NiCrF₆ [R3̄] (at the lattice parameters of NiMoF₆) was studied in DFT (PBEsol) (remark: without LO-TO splitting), where its highest Γ-point phonon frequency equals 535 cm-1. Within DFT (r2SCAN), CsRbMg₂Bi₂ [P4mm] is found to have a V/N of 37.6 A^3/atom. Within DFT (PBEsol), Ba3Zr2PbO9 [P-3m1] (-0.75% biaxial strain in the (0001) plane) is found to have a theoretical direct gap E_g,dir of 3.297 eV. Within SCAN+rVV10, LaAuAs [I4₁md] is found to have a DOS within ~0.2 eV of E_F of 0.490 states/eV per atom. FeGa₂S₄ (iron thiogallate) [P4̄2m] was studied in DFT (PBEsol) (remark: not the ground state), where its lowest zone-center optical phonon frequency (negative if imaginary) equals 96.13 cm-1. TiV2Ga4 [I4/mmm] was studied in SevenNet-l3i5 (machine-learned potential), where its ΔE_f equals -0.31 eV atom⁻¹. Within DFT (LDA), Sc₂InN₃ [Immm] (at p = 15 GPa) is found to have a V/N of 10.7 A^3/atom. C15 TiCo₂ was studied in DFT (r2SCAN), where its cell parameter a equals 6.578 angstrom, its ρ equals 7.735 g cm⁻³ and its average nearest-neighbor distance ⟨d_NN⟩ equals 2.460 angstrom. In experiments on it, a = 6.692 Å (MgCu2 type (C15)). CsNaMoCl₆ [P312] was studied in DFT (r2SCAN), where its lowest zone-center optical phonon frequency (negative if imaginary) equals 19.35 cm-1. TlCdInBr₆ [P312] was studied in hybrid DFT (HSE06), where its cell parameter a equals 7.103 angstrom, its c lattice constant equals 7.407 angstrom, its ρ equals 4.674 g cm⁻³, its average nearest-neighbor distance ⟨d_NN⟩ equals 2.783 angstrom and its average distance between Br and its 2 nearest neighbours equals 2.743 angstrom. ε-tricobalt nitride (biaxially strained by -1.5% in the (112̄0) plane) was studied in MS1, where its DOS within ~0.2 eV of E_F equals 0.562 states/eV per atom, its spin polarization around the Fermi energy equals -12.80 % and its maximum local spin moment equals 1.120 Bohr magnetons. LuScZnIn [I4/mmm] (biaxially strained by +3% in the (110) plane) was studied in PET-MAD-S 1.6 (machine-learned potential), where its lowest zone-center optical phonon frequency (negative if imaginary) equals 63.14 cm-1. Within PET-MAD-S 1.6 (machine-learned potential), Ta2WMo [P4mm] is found to have a lowest zone-center optical phonon frequency (negative if imaginary) of 108.3 cm-1. Pt₂NiAl [P4/mmm] was studied in hybrid DFT (HSE06), where its DOS within ~0.2 eV of E_F equals 0.648 states/eV per atom, its average Fermi velocity equals 3.798 10⁵ m/s, its VRH shear modulus G equals 84.63 GPa, its Young's modulus (Voigt–Reuss–Hill average) equals 226.3 GPa, its elastic constant C11 equals 322.4 GPa and its elastic constant C12 equals 199.5 GPa. Within PET-OMat-S (machine-learned potential), MgBeSe₂ [Cm] is found to have a VRH shear modulus G of 27.54 GPa, a Young's modulus (Voigt–Reuss–Hill average) of 71.03 GPa, a polycrystalline Poisson's ratio ν (Hill average) of 0.290, an isotropic aggregate V_P of 5.048 km/s, an isotropic aggregate V_S of 2.747 km/s and an elastic-constant Debye temperature T_D of 326.8 K. Within r2SCAN+SOC, Ba₃Cd₃SbAs₂H₃ [R3] is found to have a ΔE_f of -0.79 eV atom⁻¹.